First-principles data

## Bi2ZnPdO6 (R3, rhombohedral)
DFT-r2SCAN results
refractive index n⊥ for polarisation normal to c: 2.950
refractive index for light polarized along the c axis: 2.820

## YInV2O8 (I-4m2, tetragonal)
DFT-r2SCAN results
refractive index n⊥ for polarisation normal to c: 2.005
refractive index for light polarized along the c axis: 2.167

## Ba2Sc2O5 (Ima2, orthorhombic)
DFT-r2SCAN results
refractive index for polarisation parallel to the a-axis: 2.002
refractive index for light polarized along the b axis: 1.988
refractive index for light polarized along the c axis: 1.993

## Mg3Si4O10(O2) (Cc, monoclinic)
DFT-r2SCAN results
index of refraction (polarization at polar angle 9° from z, azimuth 0° from x): 1.533
index of refraction (polarization at polar angle 81° from z, azimuth 180° from x): 1.571
refractive index for light polarized along the b axis: 1.573

## W3Se2S4 (P3m1, trigonal)
r2SCAN and r2SCAN+rVV10 results
refractive index n⊥ for polarisation normal to c: 3.656
refractive index for light polarized along the c axis: 2.251

## As2S5 (Fdd2, orthorhombic)
DFT-r2SCAN results
refractive index for polarisation parallel to the a-axis: 2.250
refractive index for light polarized along the b axis: 2.648
refractive index for light polarized along the c axis: 2.026
measured: As2S5 (amorphous): refractive index = 2.2 (at 633 nm)

## Ba8ZrTi7O24 (I4mm, tetragonal)
DFT-r2SCAN results
refractive index n⊥ for polarisation normal to c: 2.354
refractive index for light polarized along the c axis: 2.238

## YAsO3 (R3m, rhombohedral)
DFT-r2SCAN results
refractive index n⊥ for polarisation normal to c: 1.823
refractive index for light polarized along the c axis: 1.743

## K3VO2(SO4)2 (P21)
DFT-r2SCAN results
index of refraction (polarization at polar angle 11° from z, azimuth 0° from x): 1.515
refractive index for light polarized along the b axis: 1.516
index of refraction (polarization at polar angle 79° from z, azimuth 180° from x): 1.554

## Rb5Li6B11O22 (C2, monoclinic)
DFT-r2SCAN results
refractive index for light polarized along the b axis: 1.526
index of refraction (polarization at polar angle 56° from z, azimuth 180° from x): 1.536
index of refraction (polarization at polar angle 34° from z, azimuth 0° from x): 1.559

## BaGeO3 (P212121, orthorhombic)
DFT-r2SCAN results
refractive index for polarisation parallel to the a-axis: 1.756
refractive index for light polarized along the b axis: 1.755
refractive index for light polarized along the c axis: 1.748
measured: BaGeO3 (hexagonal): refractive index = 1.726 (at 589 nm, greatest principal value)

## AgZn2GaSe4 (I-42m, tetragonal)
DFT-r2SCAN results
refractive index n⊥ for polarisation normal to c: 2.661
refractive index for light polarized along the c axis: 2.651

## SrCaMgSbP (Cmc21, orthorhombic)
DFT-r2SCAN results
refractive index for polarisation parallel to the a-axis: 2.822
refractive index for light polarized along the b axis: 2.771
refractive index for light polarized along the c axis: 2.848

## Zr4O5N2 (I4cm)
DFT-r2SCAN results
refractive index n⊥ for polarisation normal to c: 2.445
refractive index for light polarized along the c axis: 2.443

## MgCdSe2 (Cm, monoclinic)
r2SCAN and r2SCAN+rVV10 results
index of refraction (polarization at polar angle 61° from z, azimuth 0° from x): 2.267
index of refraction (polarization at polar angle 29° from z, azimuth 180° from x): 2.272
refractive index for light polarized along the b axis: 2.282

## Sr4Bi2O (I4mm)
r2SCAN and r2SCAN+rVV10 results
refractive index n⊥ for polarisation normal to c: 2.882
refractive index for light polarized along the c axis: 2.773

## Cu6TaVS8 (P-4m2, tetragonal)
DFT-r2SCAN results
refractive index n⊥ for polarisation normal to c: 2.507
refractive index for light polarized along the c axis: 2.511

## CaInGaF6 (P312, trigonal)
DFT-r2SCAN results
refractive index n⊥ for polarisation normal to c: 1.557
refractive index for light polarized along the c axis: 1.551

## NbOCl3 (P-421m, tetragonal)
DFT-r2SCAN results
refractive index n⊥ for polarisation normal to c: 1.933
refractive index for light polarized along the c axis: 2.020

## Cd3BeS4 (I-42m, tetragonal)
DFT-r2SCAN results
refractive index n⊥ for polarisation normal to c: 2.337
refractive index for light polarized along the c axis: 2.317

## Ag2In2GeS6 (Cc)
DFT-r2SCAN results
refractive index for light polarized along the b axis: 2.405
index of refraction (polarization at polar angle 53° from z, azimuth 0° from x): 2.462
index of refraction (polarization at polar angle 37° from z, azimuth 180° from x): 2.483

## Mg3MoO6 (R3, rhombohedral)
DFT-r2SCAN results
refractive index n⊥ for polarisation normal to c: 2.070
refractive index for light polarized along the c axis: 2.046

## Mg3B7O13F (R3c, rhombohedral)
DFT-r2SCAN results
refractive index n⊥ for polarisation normal to c: 1.611
refractive index for light polarized along the c axis: 1.585

## brownmillerite Ba2In2O5
DFT-r2SCAN results
refractive index for polarisation parallel to the a-axis: 2.094
refractive index for light polarized along the b axis: 2.017
refractive index for light polarized along the c axis: 2.011

## InGaSiF6 (P3m1, trigonal)
DFT-r2SCAN results
refractive index n⊥ for polarisation normal to c: 1.705
refractive index for light polarized along the c axis: 1.660

## GaSeS (P1)
DFT-r2SCAN results
index of refraction (polarization at polar angle 46° from z, azimuth 40° from x): 2.373
index of refraction (polarization at polar angle 83° from z, azimuth 137° from x): 2.489
index of refraction (polarization at polar angle 45° from z, azimuth −127° from x): 2.993

## SrCaZnAs2 (Cmc21)
DFT-r2SCAN results
refractive index for polarisation parallel to the a-axis: 3.055
refractive index for light polarized along the b axis: 2.982
refractive index for light polarized along the c axis: 3.024

## BaCa3(CO3)4 (R32, rhombohedral)
DFT-r2SCAN results
refractive index n⊥ for polarisation normal to c: 1.669
refractive index for light polarized along the c axis: 1.507

## MgZn2WN4 (I-42m, tetragonal)
DFT-r2SCAN results
refractive index n⊥ for polarisation normal to c: 2.367
refractive index for light polarized along the c axis: 2.527

## SrSn3S4 (Pm, monoclinic)
DFT-r2SCAN results
index of refraction (polarization at polar angle 18° from z, azimuth 180° from x): 3.111
index of refraction (polarization at polar angle 72° from z, azimuth 0° from x): 3.319
refractive index for light polarized along the b axis: 3.499

## Cu2CdSiS4 (I-42m)
DFT-r2SCAN results
refractive index n⊥ for polarisation normal to c: 2.610
refractive index for light polarized along the c axis: 2.606

## Bi6TiO8(PO4)2 (C2)
DFT-r2SCAN results
index of refraction (polarization at polar angle 69° from z, azimuth 0° from x): 2.171
refractive index for light polarized along the b axis: 2.235
index of refraction (polarization at polar angle 21° from z, azimuth 180° from x): 2.258